- ZrNiSi$_2$ (zirconium nickel silicide) (P4mm, #99): HSE06 calculated E$_g$ 0.0 eV
- delafossite AgInO$_2$, +2.4% uniaxial strain along [1-100], other dimensions held: HSEsol lowest optical phonon frequency at Γ (imaginary shown as negative) 85.51 1/cm
- NbF$_4$ (niobium fluoride) (I4/mmm, #139): HSE06 calculated E$_g$ 0.0 eV
- Mn2ZnGaGe2 (Cmcm): AM05 (remark: doubtful: it includes the strain energy of another functional's geometry) E$_f$ -0.1 eV per atom
- intermetallic VW$_4$ (R$\bar{3}$m, #166): HSE06 DOS near E$_F$ (about ±0.2 eV) 0.326 states/eV per atom
- intermetallic TaTiAu$_8$ (Cmmm, #65): vdW-DF-cx DOS near E$_F$ (about ±0.2 eV) 0.541 states/eV per atom
- intermetallic Ta$_5$V$_3$W$_2$Ru$_2$ (I4mm, #107): PET-OMat-S (machine-learned potential) polycrystalline shear modulus in the Voigt-Reuss-Hill approximation 81.69 GPa, Young's modulus (Voigt–Reuss–Hill average) 218.2 GPa, highest zone-center phonon frequency of the computed cell 274.6 1/cm, E$_{mix}$ (ref. Ta$_4$WRu and V$_4$WRu, both P4/mmm) 39.48 meV atom⁻¹, VRH Poisson's ratio 0.335, aggregate compressional wave velocity V$_P$ 4.829 km s⁻¹
- HfCuZn2 (F-43m): PET-OMat-S (machine-learned potential) polycrystalline shear modulus in the Voigt-Reuss-Hill approximation 37.25 GPa, Young's modulus (Voigt–Reuss–Hill average) 100.7 GPa, elastic stiffness constant C$_{11}$ 141.5 GPa, elastic stiffness constant C$_{12}$ 98.89 GPa, elastic stiffness constant C$_{44}$ 54.16 GPa, VRH Poisson's ratio 0.352